1. PbZrSi₂O₈ [Pmma, orthorhombic]: r²SCAN+rVV10 V/N 11.2 A^3/atom
2. +2% strained diamond (111) with a mixed 2:1 H/OH termination: VASP (PBE) ΔE_graft 0.335 eV per site, ionisation energy 3.99 eV, electron affinity χ -0.0195 eV
3. Ba₂DyBiO₆ [Fm3̄m, cubic]: r2SCAN meta-GGA (remark: 4f moments left out) magnetic moment per atom 0.00 μB/atom
4. WS₂ grown at 1100 °C (anion share 0.65) with Nb at a doping level of 10^20.4 cm⁻³: VASP (PBEsol) (remark: an upper limit) log10 of the compensating charge density in cm⁻³ 12
5. 2H-CuInO2 [P63/mmc], (10-10) surface, against: TiO2: HSE06, with the vacuum from r²SCAN+rVV10 ionization energy I from DFT-HSE06 5.86 eV, HSE06 electron affinity 4.13 eV
6. Li₂PbZnO₄ [Pc, monoclinic]: HSE06 hybrid DFT calculated smallest direct band-gap energy E_g,dir 2.46 eV
7. Ba5Pd4As4 [Immm], (010) surface: RPBE E_ads(N) from RPBE 0.94 eV
8. IF₅ [Cm, monoclinic]: r²SCAN, averaged at 300 K avg. m_h* 10.99 m_e
9. FeCu2Al7 [P4/mnc], interstitial H: r2SCAN meta-GGA binding energy of a single interstitial H atom -0.13 eV, V(host + one H atom) − V(host) 2.3 Å3, change in total cell magnetisation on addition of one hydrogen atom 0.00 Bohr magnetons
10. Br–Si–Si–OH dimers at +0.5% strain: VASP (PBE, half hole) ΔBE(O 1s) -0.27 eV, Si 2p XPS shift of the left-hand atom 0.60 eV
11. GaSe grown at 500 °C (anion share 1) with Cd at a doping level of 10^16.1 cm⁻³: HSE06 defect energies in mass-action equilibrium log10 of the hole concentration in cm⁻³ 15.27
12. germanium (dopant: gallium, concentration: 10^19.88 atoms/cm³, growth temperature: 800 °C): HSE with exchange set by host (25% Si, 33% Ge) log10 of the hole concentration in cm⁻³ 19.88, acceptor ionisation energy 0.00983 eV, log10 of the solubility limit in cm⁻³ 20.64, chemical potential excess over saturation -0.490 eV